- amorphous ZrO2, one H2O molecule, at one cell's lowest site, centred 1.54 Å from the nearest atom of the undisturbed glass, closest contact H to O 1.49 Å: PBE0-D3(BJ) on r2SCAN+rVV10 geometries (remark: not checked against measurements; a learned potential made the glass; bonds of the glass change; for the intact gas, which may also react with the glass) energy of solution from the gas phase (negative if energetically favourable) -0.66 eV
- densified amorphous SiO2, one CO molecule, at one cell's lowest site, centred 2.85 Å from the nearest atom of the undisturbed glass, closest contact C to O 2.77 Å: r2SCAN on r2SCAN+rVV10 geometries (remark: not checked against measurements; the glass is a bond-switching model) energy of solution from the gas phase (negative if energetically favourable) 0.07 eV
- WSi2 (I4/mmm), Au on W's site, rich limits set by the pure elements or spontaneous vacancies, ignoring other compounds: optB86b-vdW on r2SCAN geometries (remark: not checked against measurements; may not be converged with the cell's size) E_sol(Au), W-rich, μ_Au = E_bulk(Au) 3.66 eV, E_sol(Au), Si-rich, μ_Au = E_bulk(Au) 2.74 eV
- interstitial Li atom in a-SiOₓ (x = 1.75), q = +1 e, Fermi level in mid-gap, arithmetic mean over the global-minimum sites of the cells: DD-PBE0 on r2SCAN geometries (remark: not checked against measurements; the glass is a bond-switching model) insertion energy relative to an isolated Li atom -2.77 eV
- a-SiN:H with 20 at.% H (Si₄₄N₆₂H₂₆ model), one He atom, most stable site in a single supercell, center 2.98 Å from the nearest unperturbed host atom, shortest guest–host distance d(He–H) = 2.98 Å: r2SCAN on r2SCAN+rVV10 geometries (remark: not checked against measurements; the glass is a bond-switching model) energy of solution from the gas phase (negative if energetically favourable) -0.01 eV
- an extra Ru atom in amorphous ZrO2, charge +3, Fermi level at mid-gap, mean over cells' lowest sites: PBEsol on r2SCAN geometries (remark: not checked against measurements; a learned potential made the glass) solution energy relative to bulk Ru 2.05 eV, insertion energy relative to an isolated Ru atom -5.71 eV
- RhSi (Pnma, orthorhombic), bound B–vacancy pair, with the vacancy on the Si site,, B with 6 Rh and 2 Si neighbors, incl. vacancy formation, μ_B from α-rhombohedral B, μ_Si from pure Si: PBEsol on rescaled r2SCAN geometries (remark: not checked against measurements) solution energy E_sol excluding zero-point energy 2.04 eV
- Ti (P63/mmc), Ag on Ti's site: PBEsol on r2SCAN geometries (remark: not checked against measurements) solution energy of Ag relative to bulk Ag 0.18 eV
- Pb atom dissolved interstitially in amorphous InGaZnO₄, q = +3 e, Fermi level in mid-gap, arithmetic mean over the global-minimum sites of the cells: r2SCAN+rVV10 on r2SCAN geometries (remark: not checked against measurements; a learned potential made the glass) solution energy relative to bulk Pb -1.22 eV, insertion energy relative to an isolated Pb atom -4.32 eV
- AlV₂C (P6₃/mmc, hexagonal), Siᵢ center: r2SCAN (remark: not checked against measurements) solution energy of Si relative to bulk Si 3.11 eV
- methylated silica glass (SiCOH) with equal numbers of methyl groups and Si atoms (simulation cell Si₂₂C₂₂O₃₃H₆₆), one HF molecule, at one cell's lowest site, centred 2.32 Å from the nearest atom of the undisturbed glass, closest contacts H to O 1.62 Å and F to H 2.47 Å: r2SCAN on r2SCAN+rVV10 geometries (remark: not checked against measurements; the glass is a bond-switching model) energy of solution from the gas phase (negative if energetically favourable) -0.45 eV
- amorphous SiOCN with 11% H (modelled as Si40O40N18C10H14), one Kr atom, at one cell's lowest site, centred 2.99 Å from the nearest atom of the undisturbed glass, closest contact Kr to H 3.00 Å: rev-vdW-DF2 on r2SCAN+rVV10 geometries (remark: not checked against measurements; the glass is a bond-switching model) energy of solution from the gas phase (negative if energetically favourable) -0.31 eV
- AlTiN₂ (I4₁/amd, tetragonal), Ni_Ti center, alloy with ordered site occupancies: PBEsol on r2SCAN geometries (remark: not checked against measurements) solution energy of Ni relative to bulk Ni and bulk Ti 4.35 eV
- Ir atom dissolved interstitially in amorphous Al₂O₃, q = +3 e, Fermi level in mid-gap, arithmetic mean over the global-minimum sites of the cells: r2SCAN (remark: not checked against measurements; a learned potential made the glass; the glass settled further in some cells) solution energy relative to bulk Ir 6.13 eV, insertion energy relative to an isolated Ir atom -0.97 eV
- Y atom dissolved interstitially in amorphous Ta₄N₅, starting positions at the largest voids, after relaxation, mean over sites: PBEsol on r2SCAN geometries (remark: not checked against measurements; a learned potential made the glass; the glass settled further at some sites) solution energy relative to bulk Y -2.29 eV
- Al atom dissolved interstitially in amorphous MgAl₂O₄, charge state 0, averaged over the lowest-energy site in each cell: HSE06 on r2SCAN geometries (remark: not checked against measurements; a learned potential made the glass; an electronic state is unsure) insertion energy relative to an isolated Al atom -0.57 eV
- an extra Co atom in amorphous CaMgSi2O6, charge 0, mean over cells' lowest sites: DD-PBE0 on r2SCAN geometries (remark: not checked against measurements; a learned potential made the glass; this method may prefer other sites) insertion energy relative to an isolated Co atom -1.02 eV
- AlNi (Pm3̄m, cubic), bound Ar–vacancy pair, with the vacancy on the Ni site,, 8 Al and 6 Ni around Ar, counting the energy to form the vacancy, Ar dissolved from its own gas, removed Ni placed in a pure Ni reservoir: r2SCAN (remark: not checked against measurements) solution energy E_sol excluding zero-point energy 8.57 eV, ZPE-corrected solution energy 8.61 eV
- Zn atom dissolved interstitially in amorphous AlN, q = +1 e, Fermi level in mid-gap, arithmetic mean over the global-minimum sites of the cells: HSE06 on r2SCAN geometries (remark: not checked against measurements; a learned potential made the glass) insertion energy relative to an isolated Zn atom 0.28 eV
- TiSi2 (Fddd), Ni on Si's site: r2SCAN (remark: not checked against measurements) solution energy of Ni relative to bulk Ni and bulk Si 1.18 eV
- Al₃Ti (I4/mmm, tetragonal), Pd_Ti center: optB86b-vdW on r2SCAN geometries (remark: not checked against measurements) solution energy of Pd relative to bulk Pd and bulk Ti 0.34 eV
- AlOs (Pm3̄m, cubic), bound F–vacancy pair, with the vacancy on the Al site,, F with 2 Al neighbors, one Os vacates its site to form the antisite Os_Al, incl. vacancy formation, μ_F from F₂(g), μ_Al from pure Al: r2SCAN+rVV10 on rescaled r2SCAN geometries (remark: not checked against measurements) solution energy E_sol excluding zero-point energy 1.06 eV, energy of dissolution (r2SCAN ZPVE included) 1.06 eV
- single Ga atom inserted into an organosilicate glass network (SiCOH) with a 2:3 ratio of methyl groups to Si atoms, q = +2 e, Fermi level in mid-gap, arithmetic mean over the global-minimum sites of the cells: r2SCAN (remark: not checked against measurements; the glass is a bond-switching model) solution energy relative to bulk Ga 4.87 eV, insertion energy relative to an isolated Ga atom 2.03 eV
- Ta₄N₅ (I4/m, tetragonal), Ag_Ta center: PBEsol on r2SCAN geometries (remark: not checked against measurements) solution energy of Ag relative to bulk Ag and bulk Ta 5.58 eV